According to rev-vdW-DF2, SiH<sub>3</sub>N(CH<sub>3</sub>)<sub>2</sub>* dissociation to N(CH<sub>3</sub>)<sub>2</sub>* and SiH<sub>3</sub>* on the Si-terminated NiSi<sub>2</sub>(111) surface at a precoverage of 15.6 Ni nm⁻² (A = 1.15 nm²) has a stretched N-Si bond length in the TS geometry (bond breaking) of 2.85 Å, an imaginary frequency of the transition state (magnitude, rigid slab) of 224 1/cm, a net atomic Bader charges summed over the adsorbate in the transition state of -0.09 e and a zero-point energy correction to the forward activation energy of -0.07 eV.

At the rev-vdW-DF2 level, the reaction SiH3N(CH3)2* → N(CH3)2* + SiH3* on Ru/Si-terminated CsCl-type RuSi(110) precovered with 12.3 O per nm² (0.97 nm² cell) (remark: the surface itself rearranges; counts from the reactant's rearranged layer; the top may be too high, as its layer is in a higher form than the reactant's; the search may have missed a lower arrangement of the layer; may include a further rebuilding of the surface) shows a stretched N-Si bond length in the TS geometry (bond breaking) of 2.35 Å, an imaginary frequency of the transition state (magnitude, rigid slab) of 13 1/cm, a net atomic Bader charges summed over the adsorbate in the transition state of -0.38 e and a zero-point energy correction to the forward activation energy of 0.06 eV.